{"formula": "Rb₂MnI₄", "sg": "P2₁/m", "xc": "r2SCAN+U+rVV10", "electrons per atom (filled shells, Rb 4p)": 6.0, "band centre from the valence band top (filled shells, Rb 4p) [eV]": -10.07, "electrons per atom (filled shells, Mn 3d)": 5.3, "band centre from the valence band top (filled shells, Mn 3d) [eV]": -3.47, "electrons per atom (filled shells, I 5p)": 5.6, "band centre from the valence band top (filled shells, I 5p) [eV]": -1.27}
{"formula": "Ca3Cr2Ti3O12", "sg": "Ia-3d", "xc": "r2SCAN+U", "electrons per atom (filled shells, Cr 3d)": 4.0, "band centre from the valence band top (filled shells, Cr 3d) [eV]": -2.02, "electrons per atom (filled shells, Ti 3d)": 2.0, "band centre from the valence band top (filled shells, Ti 3d) [eV]": -3.44, "electrons per atom (filled shells, O 2p)": 5.0, "band centre from the valence band top (filled shells, O 2p) [eV]": -2.90}
{"formula": "Rb2AuTaS4", "sg": "Fddd", "xc": "r2SCAN+rVV10", "electrons per atom (filled shells, Rb 4p)": 6.0, "band centre from the valence band top (filled shells, Rb 4p) [eV]": -11.04, "electrons per atom (filled shells, Au 5d)": 9.5, "band centre from the valence band top (filled shells, Au 5d) [eV]": -3.89, "electrons per atom (filled shells, Ta 5d)": 3.8, "electrons per atom (filled shells, S 3p)": 4.7}
{"formula": "YAlGe", "sg": "I4/mmm", "xc": "r2SCAN", "electrons per atom (filled shells, Ge 4p)": 3.0, "band centre from the Fermi level (filled shells, Ge 4p) [eV]": -3.01}
{"formula": "Ca₄GaNbO₈", "sg": "P2₁/c", "xc": "r2SCAN", "electrons per atom (filled shells, O 2p)": 5.1, "band centre from the valence band top (filled shells, O 2p) [eV]": -1.60}
{"formula": "LaRh2GaAs", "sg": "P4/nmm", "xc": "r2SCAN", "electrons per atom (filled shells, As 4p)": 3.4, "band centre from the Fermi level (filled shells, As 4p) [eV]": -4.45}
{"formula": "Mg₃MnPd₁₂", "sg": "P4/mmm", "xc": "r2SCAN", "electrons per atom (filled shells, Mn 3d)": 5.4, "band centre from the Fermi level (filled shells, Mn 3d) [eV]": -2.99, "electrons per atom (filled shells, Pd 4d)": 9.4, "band centre from the Fermi level (filled shells, Pd 4d) [eV]": -2.61}
{"formula": "Mg3Zn6Ga5", "sg": "Pmmn", "xc": "r2SCAN", "electrons per atom (filled shells, Zn 3d)": 10, "band centre from the Fermi level (filled shells, Zn 3d) [eV]": -8.05, "electrons per atom (filled shells, Ga 4s)": 1.5, "band centre from the Fermi level (filled shells, Ga 4s) [eV]": -6.84, "electrons per atom (filled shells, Ga 4p)": 3.3, "band centre from the Fermi level (filled shells, Ga 4p) [eV]": -3.55}
{"formula": "SrLaSe₂", "sg": "R-3m", "xc": "r2SCAN+rVV10", "electrons per atom (filled shells, La 5d)": 2.1, "electrons per atom (filled shells, La 4f)": 0.2, "band centre from the Fermi level (filled shells, La 4f) [eV]": -2.85, "electrons per atom (filled shells, Se 4p)": 4.9, "band centre from the Fermi level (filled shells, Se 4p) [eV]": -4.26}
{"formula": "C2H3CuN4", "sg": "P21/c", "xc": "r2SCAN+rVV10", "electrons per atom (filled shells, H 1s)": 0.5, "band centre from the valence band top (filled shells, H 1s) [eV]": -8.41}
{"formula": "Ti3NbIn2", "sg": "P4/mmm", "xc": "r2SCAN", "electrons per atom (filled shells, In 5p)": 2.4, "band centre from the Fermi level (filled shells, In 5p) [eV]": -2.77}
{"formula": "Ba2IrPtZn6", "sg": "Fm-3m", "xc": "r2SCAN", "electrons per atom (filled shells, Ba 5p)": 6.0, "band centre from the Fermi level (filled shells, Ba 5p) [eV]": -14.25, "electrons per atom (filled shells, Ir 5d)": 8.7, "band centre from the Fermi level (filled shells, Ir 5d) [eV]": -2.61, "electrons per atom (filled shells, Pt 5d)": 9.4, "band centre from the Fermi level (filled shells, Pt 5d) [eV]": -3.52}